[HSE06 ΔSCF on r²SCAN+rVV10 geometries] clean InAs(110), surface As atom (bonded to H and 3 In; 0.3 Å below the adsorbate-free surface's top heavy atom) beside the adsorbed product of the step N2H4 → NHNH2* + H* (N2H4 dissociates at a bond to H), adsorbate coverage of 0.64 per nm² (remark: its lab check passed, but had no case like this; the product may have lower forms): As 3d5/2 relative binding energy (substrate line set to zero) = 0.64 eV
[binary-encounter-Bethe (BEB) theory on G0W0 levels//ωB97X-D3(BJ)] gaseous GaMe(NHMe), name: methyl(methylamido)gallium (remark: not checked against measurements): electron-impact total ionization cross section (TICS) at 50 eV = 12.0 Å², electron-impact total ionization cross section (TICS) at 70 eV = 12.6 Å², electron-impact total ionization cross section (TICS) at 100 eV = 12.2 Å², electron-impact total ionization cross section (TICS) at 200 eV = 9.81 Å², electron-impact total ionization cross section (TICS) at 500 eV = 5.97 Å², electron-impact total ionization cross section (TICS) at 1000 eV = 3.72 Å²